DFT results

Task: estimate the r2SCAN result for B replacing Si (B(Si)) in zinc-blende GeSi (ordered alloy, ground-state structure in each charge state) (remark: the same atoms are lower as another defect; not checked against measurements).
Answer: diagonal component of the isotropic elastic dipole tensor, P_11 = P_22 = P_33 (charge state -1, E_F at VBM, positive for lattice expansion) -9.1 eV

Q: What does r²SCAN+rVV10 give for polar orthorhombic (Pca21) Hf0.5Zr0.5O2 (clamped to the polar phase's (111) plane at 0% biaxial strain, in its own lowest orientation, one quasi-random Hf16Zr16O64 cell) (remark: not checked against measurements)?
A: The shortest edge length of the pseudo-cubic unit cell is 5.041 Å, the intermediate pseudo-cubic cell parameter is 5.063 Å and the largest pseudocubic lattice parameter is 5.249 Å.

Task: estimate the HSE06 result for AgCu₄Zr [F4̄3m] (at the r2SCAN equilibrium geometry).
Answer: Sharvin conductance per unit area through the (001) plane 0.640 ×10¹⁵ S/m², Sharvin conductance per unit area through the (110) plane 0.676 ×10¹⁵ S/m² and Sharvin conductance per unit area through the (111) plane 0.668 ×10¹⁵ S/m²

Q: What does r²SCAN+rVV10 give for Li adatom on a free-standing 1H-WS₂ monolayer with two neighbouring V_S2 column vacancies, top and bottom S missing in each (at the saddle point for penetration through the sheet) (remark: the top is a crossing of two electronic states)?
A: The magnitude of z relative to the sheet midplane is 0.00 Å, the net atomic charge of Li from Bader analysis is 0.82 e, the Hirshfeld spin population of Li, N↑ − N↓ is 0.06 Bohr magnetons, the total spin magnetic moment is 1 Bohr magnetons, the minimum Li–W separation is 2.29 Å and the minimum Li–S separation is 2.47 Å.

Task: estimate the harmonic transition-state theory on RPBE//rev-vdW-DF2 result for BH₃* → BH₂* + H* on Ru(0001) precovered with 11.8 F/nm² (1.02 nm² surface supercell) (remark: the barrier may be too high, as the path starts above the reactants' lowest state; any barrier to entering the layer is left out).
Answer: log10 of the unblocked reaction probability per gas-surface encounter at 300 °C (no blocking by the layer) -11.2

Q: What does r²SCAN + Boltzmann transport with a constant relaxation time give for Ge₂Ru₂Sr [I4/mmm] (at the r2SCAN equilibrium geometry) (remark: this method missed its lab check on Hall coefficients for a constant mean free path; the mean Hall coefficient's sign depends on the scattering that is assumed)?
A: The weak-field ordinary Hall coefficient at 295 K with the magnetic field along the a axis is -5.42 ×10⁻¹⁰ m³/C, the low-field ordinary Hall coefficient R_H at 295 K for B ∥ c is 11.0 ×10⁻¹⁰ m³/C and the orientationally averaged weak-field ordinary Hall coefficient at 295 K is 0.069 ×10⁻¹⁰ m³/C.

Q: What does DD-r²SCAN give for an Ag interstitial defect (Agᵢ) in m-HfO₂ (M_tot = 1 μ_B at q = +2, M_tot = 0 μ_B at q = +1) (remark: the host also self-traps holes; such values missed their lab check)?
A: The vertical emission energy for radiative capture of a hole by the defect in charge state +1 is 0.48 eV and the vertical excitation energy from the VBM to the defect level, initial charge state +2 is 3.47 eV.

Task: estimate the rev-vdW-DF2 result for the dissociation Al(C₂H₅)(acac)* → Al(C₂H₅)* + acac* on the Al/Rh-terminated RhAl(110) surface (acac: acetylacetonate) (remark: this method missed its lab check; the surface itself rearranges; DFT didn't follow the whole path).
Answer: reaction barrier measured from the adsorbed reactant 1.19 eV

Q: What does rev-vdW-DF2 give for an ordered monolayer of the alkene C12H7F17 (Si-H* + R-CH=CH2 → Si-CH2CH2R*, R = 1H,1H,2H,2H-perfluorodecyl) on H/Si(111) (1 ML, on-top sites) (coverage 2.23 molecules nm⁻², 2 per surface cell) (remark: this kind of calculation missed its lab check; such changes were mostly too negative)?
A: The work function shift relative to the uncoated surface, from the vacuum potential step in the absence of band bending is -0.11 eV.

Q: What does LDA give for scandium-doped tetragonal ZrO₂ (space group P42/nmc) with Sc on 6.25% of its cation sites and compensating vacancies on 1.56% of its O sites (epitaxially strained to the (001) plane of the polar phase at +1% biaxial strain, in its own lowest-energy orientation, single Zr₃₀Sc₂O₆₃ SQS) (remark: the same calculation in r2SCAN+rVV10 missed its lab check; functionals disagree widely)?
A: The ⟨ε^S⟩, static relative permittivity is 52.1, the static ε_zz at fixed strain, z along the film normal and the fourfold axis normal to z is 63.3, the smallest principal static relative permittivity, strain-clamped is 20.2, the median principal value of the static relative permittivity tensor, constant strain is 62.1 and the highest principal static k value at fixed strain is 73.9.

Q: What does LAK on r²SCAN geometries give for an O atom (bonded to 1 Ga and 3 Zn; 2.93 Å from the defect) at interstitial H (charge -1; as a hydroxyl; nearest metals Zn at 2.5 Å, Zn at 2.6 Å, In at 2.7 Å, In at 2.9 Å and Zn at 2.9 Å) in amorphous In-Ga-Zn-O (In:Ga:Zn = 2:1:3) (remark: such values missed their lab check; a learned potential made the glass; it may ionize in a larger cell; metals trap two of the electrons, and in HSE06 such forms are almost never as stable as charge +1; the sign means little, as η is near 1)?
A: The C_Q(¹⁷O) is 4.52 MHz.

Task: estimate the B2GP-PLYP-D3(BJ)//ωB97X-D3(BJ) result for the gas-phase dissociative ionization e⁻ + WCl3(NH2) → WCl3⁺ + NH2 + 2 e⁻ (remark: not checked against measurements; a ground state's spin is unsure).
Answer: thermochemical threshold at 0 K 11.80 eV

Q: What does HSE06 (relaxed in HSE06) give for O interstitial in 10:1:1 (In:Ga:Zn) amorphous In-Ga-Zn oxide (site forming a peroxide in charge state 0, one O bonded to Ga (1.87 Å) and In (2.24 Å), the other to two In (2.21 and 2.30 Å)) (remark: a learned potential made the glass; not checked against measurements, and a related check on crystals missed; one site in one model)?
A: The (0/-) CTL below the CBM is -0.36 eV, the (-/2-) CTL below the CBM is 1.04 eV, the (0/2-) CTL above the VBM is 1.80 eV, the (0/-) CTL above the VBM is 2.50 eV and the (-/2-) CTL above the VBM is 1.10 eV.

Task: estimate the r2SCAN result for a Si3≡C• dangling bond near the Al₂O₃/4H-SiC(0001) interface (1.0 Å into the 4H-SiC from interface 2, the C face, (000-1), of 4H-SiC against Al2O3, total charge 0, reaction: among the atoms of C• + H2, a step that breaks C-H and Al-H and forms C-H, Al-H and Al-H) (remark: one path at one site in one model; an end point may not be fully relaxed; the path dips below its start; the same calculation in HSE06 missed its lab check).
Answer: initial-state energy relative to the isolated neutral dangling bond and gas-phase H₂ 1.41 eV

Q: What does PBEsol with a finer k-mesh on r²SCAN+rVV10 geometries give for a short-circuited IrAl(110)/Hf₀.₅Zr₀.₅O₂(001)/IrAl(110) capacitor with a ferroelectric Pca2_1 film (ferroelectric: ordered alloy, 8 cation layers, single domain, electrodes: CsCl-type IrAl strained to the ferroelectric, interfaces: abrupt, polarization reference: cubic fluorite) (remark: the same calculation in r2SCAN+rVV10 missed its lab check; includes any change in the interface's bonding)?
A: The ferroelectric modulation of the electron barrier height (polarisation away from minus towards the electrode) is 0.03 eV.

Q: What does B2GP-PLYP-D3(BJ)//ωB97X-D3(BJ) give for the gas-phase dissociative ionization e⁻ + GaMe2Br → GaMeBr + CH3⁺ + 2 e⁻ (remark: not checked against measurements)?
A: The thermochemical threshold at 0 K is 12.89 eV.

Q: What does transition-state theory on PBE0-D3(BJ) give for the gas-phase reaction Si(OEt)4 + H2O → Si(OH)(OEt)3 + EtOH (remark: not checked against measurements; the barrier from the reactants' complex may be much higher)?
A: The log10 of the pseudo-first-order rate constant in s⁻¹ at 100 Pa of co-reactant and 200 °C is -7.7, the log10 of the pseudo-first-order rate constant in s⁻¹ at 100 Pa of co-reactant and 300 °C is -6.0 and the log10 of the pseudo-first-order rate constant in s⁻¹ at 100 Pa of co-reactant and 400 °C is -4.8.

Task: estimate the LDA result for charge-compensated La/Sc co-doped polar orthorhombic HfO₂ (Pca2_1) with La on 3.12% and Sc on 3.12% of cation sites and vacancies on 1.56% of O sites (zero stress, one Hf₃₀LaScO₆₃ special quasirandom structure (SQS)) (remark: not checked against measurements).
Answer: average high-frequency dielectric constant ε_∞ 5.15

Task: estimate the rev-vdW-DF2 on r²SCAN+rVV10 geometries result for one Au atom on free-standing pristine graphene, at 2% biaxial tension (remark: not checked against measurements).
Answer: through-sheet diffusion barrier from where the atom lands 10.07 eV

Q: What does LAK on r²SCAN geometries give for an H atom (neighbours Zn at 1.74 Å (which has 4 O), In at 2.45 Å (5 O); nearest O at 2.28 and 2.50 Å) with the most spin in its sphere at interstitial H (charge 0; as H on metal; nearest metals Zn at 1.7 Å, In at 2.4 Å, Ga at 2.5 Å, Ga at 2.6 Å and In at 3.0 Å) in a-InGaZnO₄ model prepared by cooling at 3 K/ps (remark: a learned potential made the glass; this form is never the stable one in HSE06)?
A: The s contribution to the local spin moment in the PAW sphere is 0.249 electrons.

Q: What does HSE06-D3(BJ)//r²SCAN+rVV10 give for the reaction O-H* + GaCl3 → O-GaCl2* + HCl on amorphous SiO2 with 4.1 OH per nm² (1.45 nm² cell) (remark: r2SCAN+rVV10 missed its lab check on barriers; one patch of a glass that a learned potential made; the reference surface relaxed to a lower form; the slab has a lower form)?
A: The apparent barrier (transition state vs. separated reactants) is -0.46 eV.

Task: estimate the LAK result for a Ru vacancy in a stack of amorphous SiO2 between Ru(0001) electrodes with 1.1 more O per nm² (interface 1, electrode-side interfacial plane, coordination 1 O + 9 Ru, 10.5×10^13 cm^-2) (remark: one site in one model; not checked against measurements).
Answer: formation energy at the electrode's Fermi level (against hcp Ru) 0.77 eV

Q: What does transition-state theory on optB88-vdW//r²SCAN+rVV10 give for the reaction MoCl5 → MoCl4* + Cl* at a full inhibitor layer of bis(dimethylamino)dimethylsilane (bound by SiMe2(NMe2)2 + H* → SiC4H12N* + C2H7N; 1.9 per nm²) on disordered RuO₂ on Ru(0001) with an OH density of 3.8 nm⁻² (ruthenium native-oxide model) (1.57 nm² supercell, gas pressure 10 Pa) (remark: not checked against measurements; from a constrained structure, not a true saddle; its electronic state is in doubt; one patch of a glass that a learned potential made; other bonds change too; the adsorbed precursor is ionized, so this holds only at about one per cell; with estimated vibrations)?
A: The log10 of the forward rate per site in s⁻¹ at 400 °C, ignoring the reverse reaction is 4.1.

Q: What does r²SCAN + Boltzmann transport with a constant mean free path give for 1T-HfTe2 [P-3m1] (r2SCAN structure) (remark: not checked against measurements; without dispersion, so weakly bound layers or chains may lie too far apart; its Fermi surface is small, so slight doping could change this greatly; it has a gap, or nearly one, in some functional, so may be no metal; the lattice has imaginary phonons at 295 K in one or more functionals)?
A: The three-axis-averaged transverse orbital Δρ/ρ(0) at Bℓ = 100 T nm (ℓ the mean free path) is 5.6 %, the three-axis-averaged transverse orbital Δρ/ρ(0) at Bℓ = 1000 T nm (ℓ the mean free path) is 220 %, the orbital Δρ_∥/ρ_0 averaged over three axes at Bℓ = 100 T·nm is 1.4 % and the orbital Δρ_∥/ρ_0 averaged over three axes at Bℓ = 1000 T·nm is 21 %.

Task: estimate the LDA result for SrTiO₃ in the perovskite structure with 1 La and 1 Al substituting for Sr and Ti, respectively, per 4 f.u. (lowest arrangement found, (001) film clamped to the lattice of SrMoO3, space group P1, pseudocubic axes a ≤ b, single domain at 0 K and fixed strain) (remark: the same calculation in r2SCAN+rVV10 missed its lab check; for one orientation of the dopants; the cell is polar, so this may be a frozen ferroelectric's response; r2SCAN+rVV10 missed a lab check of how strain shifts anatase's soft mode; omits the quantum motion that keeps real SrTiO3 non-polar).
Answer: induced out-of-plane polarisation at a field of 1 MV/cm, in the softer sense 4.06 μC/cm2 and ESD (1 MV/cm, field normal to film, softer sense) 2.03 J/cm³

Q: What does optB88-vdW//r²SCAN+rVV10 give for tricarbonyl(trimethylenemethane)ruthenium adsorbed on a full inhibitor layer of pyridine (bound by pyridine → C5H4N* + ½ H2; 4.5 per nm²), less one molecule per cell, on bare TiN(100) slab (1.78 nm² surface unit cell) (remark: not checked against measurements)?
A: The adsorption energy for molecular (undissociated) adsorption, negative if favourable is -0.60 eV.

Q: What does PBE0-D3(BJ)//ωB97X-D3(BJ) give for the gas-phase dissociation InEtCl → InCl + C2H5 (remark: not checked against measurements)?
A: The bond dissociation energy (BDE) at 0 K is 0.46 eV.

Task: estimate the LAK + Boltzmann transport result for Al/Cu(100) (fcc) with one Al adatom per cell (surface cell area 102 Å²) (remark: the same calculation in r2SCAN missed its lab check).
Answer: complement of the specularity parameter, 1 - p (0 for specular scattering) 0.340, Δρ·d per surface, thick-film limit 3.88 μΩ cm nm, cross section for diffuse scattering per defect 34.1 Å² and defect contribution to resistivity times film thickness, relative to the clean surface and normalized to 1 defect/nm² 3.89 μΩ cm nm

Q: What does r2SCAN give for an In atom (neighbours O at 2.06, 2.09, 2.12, 2.17 and 2.29 Å; nearest metal In at 3.00 Å; 2.29 Å from the defect) at an O vacancy (charge +1; the missing O was bonded to 2 In and 2 Zn; nearest metals In at 2.3 Å, In at 2.3 Å, Zn at 2.7 Å, Zn at 3.1 Å and In at 3.7 Å) in amorphous In-Ga-Zn oxide (In:Ga:Zn = 2:1:2) (remark: a learned potential made the glass; it may ionize in a larger cell; this form is never the stable one in HSE06)?
A: The s contribution to the local spin moment in the PAW sphere is 0.008 electrons, the p-orbital spin population in the atom's PAW sphere is 0.002 electrons and the on-site d spin population (PAW sphere) is 0.001 electrons.

Task: estimate the rev-vdW-DF2 result for the band of the rock of SH2 bonded to Zn (mixed with the wag of SH2 bonded to Zn; the higher in wavenumber of 2 such; one mode per cell) on zinc-blende ZnS(110), with one H2S for each top Zn, a third of them split into SH and H (1.2 nm² cell).
Answer: harm. freq. 657 cm⁻¹

Q: What does optB88-vdW//rev-vdW-DF2 give for the decomposition of surface-bound C₂H₄ to surface-bound CH₂CH and hydrogen adatom on Pt(111) (remark: not checked against measurements)?
A: The ΔE_rxn (species adsorbed separately) is 0.18 eV.

Q: What does ωB97M-V//ωB97X-D3(BJ) give for formation of the PH₂⁻ product ion from gas-phase PH₂(SiH₃)⁻ by SiH₃ loss (remark: not checked against measurements; the ion is at best metastable)?
A: The 0 K dissociation energy is 1.21 eV.